Calculated properties

InGaZnO₄ (amorphous), O atom (bonded to 3 In and 1 Ga; to 2 In and 1 Ga without the defect; 2.62 Å from the defect) at an O vacancy holding two H (charge +2; as one H on metal and a hydroxyl; the missing O was bonded to 3 In and 1 Zn; nearest metals In at 2.0 Å, In at 2.3 Å, In at 2.4 Å, Zn at 2.4 Å and Zn at 3.0 Å); HSE06 on r2SCAN geometries (remark: such values missed their lab check; a learned potential made the glass); electric quadrupole coupling constant C_Q of the O-17 nucleus 2.62 MHz